DFT results

With HSE06 on r2SCAN geometries, we obtain for a Zn atom (bonded to 3 O; to 4 O without the defect; 1.71 Å from the defect) at an O vacancy with one H 2.7 Å away (charge -1; as H on metal; the missing O was bonded to 4 Zn; the metals nearest to the vacant site are Zn at 1.6 Å, Zn at 1.7 Å, Zn at 1.7 Å, Zn at 2.8 Å and Zn at 3.1 Å) in amorphous In-Zn oxide (In:Zn = 1:5) (remark: such values missed their lab check; a learned potential made the glass; metals trap two of the electrons, and in HSE06 such forms are almost never as stable as charge +1) a QCC C_Q for Zn-67 of 16.7 MHz.